First-principles data

When CaNi2Si in Pmmn is calculated with r2SCAN meta-GGA, the interband ε2 at 0.5 eV is 7.2, the interband ε2 at 0.75 eV is 15, the interband ε2 at 1 eV is 20, the interband ε2 at 1.25 eV is 25, the interband ε2 at 1.5 eV is 20 and the interband ε2 at 2 eV is 16. When Al1 Mg1 Pt2 Sr1 in I-4m2 is calculated with r2SCAN meta-GGA, the interband ε2 at 0.5 eV is 44, the interband ε2 at 0.75 eV is 38, the interband ε2 at 1 eV is 25, the interband ε2 at 1.25 eV is 24, the interband ε2 at 1.5 eV is 22 and the interband ε2 at 2 eV is 13. We ran r2SCAN meta-GGA on As3 Ge1 Pt4 Sr2 in P-4m2 and found that its interband ε2 at 3 eV is 7.6 and its interband ε2 at 5 eV is 6.9. When Ga12 Ni6 Sr1 in R-3m is calculated with r2SCAN meta-GGA, the interband ε2 at 0.5 eV is 71, the interband ε2 at 0.75 eV is 73, the interband ε2 at 1 eV is 52, the interband ε2 at 1.25 eV is 46, the interband ε2 at 1.5 eV is 43 and the interband ε2 at 2 eV is 26. When La5 Pt2 Ru2 in Cmce is calculated with r2SCAN meta-GGA, the interband ε2 at 3 eV is 16 and the interband ε2 at 5 eV is 7.3. We ran r2SCAN meta-GGA on Y3ScSe4 in Cmmm and found that its interband ε2 at 0.5 eV is 7.9, its interband ε2 at 0.75 eV is 3.9, its interband ε2 at 1 eV is 3.1, its interband ε2 at 1.25 eV is 2.6, its interband ε2 at 1.5 eV is 2.3 and its interband ε2 at 2 eV is 1.8. We ran r2SCAN meta-GGA on Ag2 Ca1 Sb2 in Cmcm and found that its interband ε2 at 0.5 eV is 42, its interband ε2 at 0.75 eV is 25, its interband ε2 at 1 eV is 24, its interband ε2 at 1.25 eV is 17, its interband ε2 at 1.5 eV is 12 and its interband ε2 at 2 eV is 9.3. When Au2 Cu2 In1 in C2/m is calculated with r2SCAN meta-GGA, the interband ε2 at 0.5 eV is 68, the interband ε2 at 0.75 eV is 25, the interband ε2 at 1 eV is 20, the interband ε2 at 1.25 eV is 9.1, the interband ε2 at 1.5 eV is 5.2 and the interband ε2 at 2 eV is 8.2.